Computed values

tetragonal Co4 Fe5 Pd1 (No. 123) | vdW-DF-C09 | calculated band gap 0.0 eV
tetragonal Ca2 La1 N4 Ta1 (No. 119), 6 GPa | PET-OMat-S (machine-learned potential) | volume 14 Å³/atom
monoclinic Ge1 Hf2 N4 (No. 11) | PBEsol | electron effective mass 0.41 m_e
tetragonal Ga1 In1 N5 Sc3 (No. 107) | PET-OMAD-S (machine-learned potential) | lowest optical phonon at the zone centre (negative if imaginary) -47.84 cm⁻¹